DFT results

compound  space group  system  theory  remark  result  experimental value
rhombohedral Cr₂Ta₂O₁₁  R-3m, #166  -  DFT-HSE06  -  V/N 16 Å³/atom  -
monoclinic Ba₂(CN₂)Cl₂  C2/m, #12  -  DFT-r2SCAN  -  V/N 25 Å³/atom  -
tetragonal GeMoO₄  I4₁md, #109  -  r2SCAN+DMFT on the frontier bands at 600 K  -  single-axis instantaneous local moment (frontier-band DMFT) 1.98 Bohr magnetons  -
orthorhombic KLi₂As  Pmmn, #59  -  DFT-HSE06  -  calculated minimum vertical gap between the valence and conduction bands 1.37 eV; calculated E_gap with SO coupling 1.36 eV  -
hexagonal SrAuP  P6₃/mmc, #194  (11-23) facet  r2SCAN+rVV10  -  surface formation energy 1.0 J/m2  -
monoclinic P₂TeS₂  C2/m, #12  -  DFT-HSE06  -  calculated minimum vertical gap between the valence and conduction bands 1.56 eV  -
hexagonal Tb₃CuSnS₇  P6₃, #173  (10-12) facet  DFT-r2SCAN  may be polar  surface formation energy 0.7 J/m2  -
orthorhombic TmMn₄Si₂  Cmmm, #65  (010) facet  DFT-r2SCAN  -  work function φ 3.3 eV  -
hexagonal GdMgPd  P-62m, #189  -  DFT-r2SCAN  -  shear modulus 23 GPa; E-modulus 62 GPa  -
BiNi4O8  R-3m  (01-12) surface  DFT-r2SCAN  -  surface formation energy 0.6 J/m2  -
tetragonal LaNi₂Sn₂  P4/nmm, #129  -  the RPA on formation and cohesion (on r2SCAN's orbitals)  from white Sn  RPA energy of formation ΔEf -0.62 eV atom⁻¹  -
Fe2Co2Ge  R-3m  (01-18) surface  DFT-r2SCAN  -  surface formation energy 2.2 J/m2  -
monoclinic Ti₂O₃ (dititanium trioxide)  C2/c, #15  -  DFT-HSE06  -  K_HSE06 198 GPa; elastic shear modulus μ at the HSE06 level 73 GPa; E (HSE06) 196 GPa  Ti2O3 (R-3c): bulk modulus = 208 GPa, shear modulus = 94.5 GPa
triclinic AuSc₃O₆  P-1, #2  -  DFT-r2SCAN  -  V/N 11 Å³/atom  -
monoclinic Ag₂MnSiSe₄  Pc, #7  -  DFT-r2SCAN  -  maximum local magnetic moment 4.28 Bohr magnetons; volume magnetization μ0M 0.00 T; ferromagnetic stabilization energy relative to the lowest competing magnetic order -7 meV per magnetic atom  -
tetragonal Fe₂CoB₂  P4/mbm, #127  -  DFT-r2SCAN  -  maximum local magnetic moment 2.36 Bohr magnetons; volume magnetization μ0M 1.68 T; absolute value of the spin polarization at EF 45 %; ferromagnetic stabilization energy relative to the lowest competing magnetic order 116 meV per magnetic atom  -